Computed values

With transition-state theory on rev-vdW-DF2//r2SCAN+rVV10 (no better than guessing on published processes), we obtain for the initial uptake of tricarbonyl(cycloheptatriene)molybdenum after the inhibitor pyridine (100 Pa; a layer with a one-molecule gap in each cell wherever it stays) on bare Mo(110) versus amorphous SiO2 with 4.1 OH per nm² (precursor at 10 Pa) (remark: this method missed its lab check on sticking probabilities; first steps on ideal surfaces, not a film's selectivity; one patch of a glass that a learned potential made; the limits are for a further step that takes 1 s or no time; the slab has a lower form; this approach missed its lab check on selectivity; uptake on Mo(110) is rough; uptake on SiO2 may be too low) a lower bound on the orders of magnitude by which uptake is faster on Mo(110) than on SiO$_{2}$ at 150 °C of -12.3, a lower bound on the orders of magnitude by which uptake is faster on Mo(110) than on SiO$_{2}$ at 250 °C of -10.3, a lower bound on the orders of magnitude by which uptake is faster on Mo(110) than on SiO$_{2}$ at 350 °C of -9.0, an upper limit of log10 of the uptake rate on Mo(110) over that on SiO$_{2}$ at 150 °C of -10.5, an upper limit of log10 of the uptake rate on Mo(110) over that on SiO$_{2}$ at 250 °C of -6.5 and an upper limit of log10 of the uptake rate on Mo(110) over that on SiO$_{2}$ at 350 °C of -3.7.